Simulation summary

crystal	symmetry	case	theory	remark	result
anatase titania	I41/amd	Ag_i, Δμi = 0 for all elements, relative to the elemental phases	r2SCAN with HSE06 band edges	a lower state may be missing; not checked against measurements	ΔHf (EF = E_VBM + Eg/2) 1.70 eV; q minimizing the formation energy E_f(q) at EF = Eg/2 above the VBM 2 e
CH4/NiSi(010) (Ni/Si-terminated, axis convention b < a < c)	-	-	rev-vdW-DF2	this method missed its lab check	surface binding energy of the adsorbate, Eb (negative if bound) -0.12 eV
4H-SiC	P63mc	Y on Si's site, 4H polytype, quasi-cubic (k) Si site, charge -1, no free-carrier scattering, 1e20 defects/cm³, averaged over directions	PBEsol (partly with r2SCAN force constants) + T-matrix and Boltzmann transport	the same calculation in r2SCAN missed its lab check on dopants that give free carriers; the defect's scattering is probably a little low; from a small supercell, whose images affect the defect strongly	phonon thermal conductivity at 300 K with defect-induced force-constant changes but no mass difference 189 W m-1 K-1
amorphous HfO2 with 6.7 OH per 100 Å² of surface	-	reaction O-H* + Ru(EtCp)2 → O-Ru(EtCp)* + EtCpH (Ru(EtCp)2 = bis(ethylcyclopentadienyl)ruthenium) at a full inhibitor layer of butylphosphonic acid (bound by BuPO3H2 + OH* → PC4H10O3* + H2O; 3.3 per nm²), less one molecule per cell,, cell footprint 1.19 nm²	HSE06-D3(BJ)//r2SCAN+rVV10	not checked against measurements; one patch of a glass that a learned potential made	ΔE_rxn (separated reactants → adsorbed products) 0.68 eV; overall energy change of reaction from isolated reactants to isolated products 1.17 eV
a-InGaZnO (In:Ga:Zn = 2:1:1)	-	In atom (bonded to 5 O; 2.79 Å from the defect) at interstitial H (charge -1; as a hydroxyl; nearest metals Zn at 2.5 Å, Zn at 2.6 Å, In at 2.6 Å, In at 2.8 Å and Ga at 2.8 Å)	LAK on r2SCAN geometries	such values missed their lab check, which had only other elements; a learned potential made the glass; metals trap two of the electrons, and in HSE06 such forms are almost never as stable as charge +1; includes a lasting rearrangement of the glass	QCC C_Q for In-115 250 MHz
Ge(100)-(2×1), with one H on each dimer atom	-	band of the N-C stretch of CH3 bonded to N (mixed with the C-C stretch of CH3 bonded to C; skeletal bend at Hf bonded to Ge and three N; the lower in wavenumber of 2 such; 3 modes per cell) at the reacting site after the step Ge-H* + Hf(NEtMe)4 → Ge-Hf(NEtMe)3* + HNEtMe, 1.3 nm² cell	rev-vdW-DF2	the product may have lower forms	mean bond length ⟨r⟩ of the stretching bonds 1.458 angstrom
bare monoclinic WO3(001)	-	ordered monolayer of the thiol C6H6S (R-SH → RS* + H*, R = phenyl, H* on a surface anion)	optB88-vdW on rev-vdW-DF2 geometries	this kind of calculation missed its lab check; at one density or more, protons moved, so the layer isn't quite the equation's product	more stable of the coverages 1.84 and 3.69 by energy per molecule 3.69 molecules/nm²
reaction MoCpN(CO)2* → MoCpN(CO)* + CO* on Mo(110)	-	-	optB88-vdW//rev-vdW-DF2	this method puts whole depositions too far uphill	surface reaction energy ΔE, each adsorbate in its own cell 0.52 eV
Al-doped polar orthorhombic ZrO2 (Pca2₁) with Al on 6.25% of cation sites and charge-compensating vacancies on 1.56% of O sites	-	(111) epitaxial film, +2% biaxial strain, alloy modeled by one Zr30Al2O63 SQS	r2SCAN+rVV10	the polar phase is strongly distorted	Bader charge of Al (average) 2.59 e; Bader charge of Zr (average) 2.69 e; Bader charge of O (average) -1.36 e
a-InGaZnO (In:Ga:Zn = 3:1:2)	-	O atom (bonded to 2 In and 2 Zn at 1.90 to 2.29 Å), non-defective cell, melt-quench realization 1	r²SCAN	such values missed their lab check; a learned potential made the glass	C_Q (e²qQ/h) of ¹⁷O -2.56 MHz; asymmetry parameter of the nuclear quadrupole interaction 0.58
gas-phase reaction SiCl3OCH(CH3)2 → SiCl3OC(CH3)2 + H	-	-	rev-vdW-DF2//PBE0-D3(BJ)	not checked against measurements	ΔrH(298 K) 391.1 kJ mol⁻¹
rutile stannic oxide	P42/mnm	H_O, charge state +1, free-carrier scattering neglected, defect concentration 1 × 10²⁰ cm⁻³, directionally averaged	r2SCAN + T-matrix and Boltzmann transport	this method missed its lab check on dopants that give free carriers; the defect's scattering is probably a little low; rough, as a distortion around the defect is nearly unstable	phonon thermal conductivity at 300 K with defect-induced force-constant changes but no mass difference 30.2 W m-1 K-1
bare tetragonal SrTiO3(001), SrO-ended	-	-	PBEsol ΔSCF on r2SCAN+rVV10 geometries	its lab check passed, but had no case like this; the real surface's full reconstruction is left out; its calibration, in a metal, may not carry over	vacuum-referenced Sr 3d5/2 XPS binding energy of the interior component at a depth of roughly 4 Å (calibrated to a single measured peak) 135.63 eV; vacuum-referenced Ti 2p3/2 XPS binding energy of the interior component at a depth of roughly 4 Å (calibrated to a single measured peak) 459.38 eV
the gas-phase dissociative electron attachment e⁻ + Rh(CO)2 → Rh(CO)⁻ + CO	-	-	PBE0-D3(BJ)//ωB97X-D3(BJ)	not checked against measurements	0 K thermochemical threshold energy 0.49 eV
bare copper(111)	-	reaction C3H7Cl2Si* + H2O → C3H8Cl2Si + OH* at a full inhibitor layer of trichloro(propyl)silane (bound by Si(nPr)Cl3 → SiC3H7Cl2* + Cl*; 2.0 per nm²), cell footprint 1.48 nm²	r2SCAN+rVV10	-	dTS(H–Si) of the bond formed in the reaction 1.73 angstrom; dTS(O–H) of the bond cleaved in the reaction 1.39 angstrom; Si-Cu interatomic distance at the TS geometry (min. of 3 bonds broken in the reaction) 2.49 angstrom; longest silicon–copper distance in the transition state among the 3 such bonds broken in the reaction 3.16 angstrom; shorter of the two scissile chlorine–copper bond distances at the transition state 2.59 angstrom; chlorine–copper distance in the transition state for the longer of the two such bonds broken in the reaction 2.66 angstrom
a-InGaZnO (In:Ga:Zn = 5:1:3)	-	In atom (neighbours O at 2.10, 2.10, 2.13, 2.22 and 2.23 Å; H at 2.02 Å; nearest metal Zn at 3.26 Å; 2.02 Å from the defect) at interstitial H (charge -1; as H on metal; nearest metals In at 2.0 Å, In at 2.0 Å, Zn at 2.4 Å, Zn at 2.8 Å and In at 3.6 Å)	r²SCAN	such values missed their lab check, which had only other elements; a learned potential made the glass; usually not the lowest form at this charge	QCC C_Q for In-115 115 MHz; asymmetry parameter of the nuclear quadrupole interaction 0.77